Calculated properties

When the reactant complex of the gas-phase silylation Ni(tmeda)Cl2 + SiH2Cl2 → Ni(SiHCl2)(tmeda)Cl + HCl (triplet; tmeda: tetramethylethylenediamine) is calculated with ωB97X-D3(BJ), the integrated spin density on the atoms of reactant 1 is 1.98.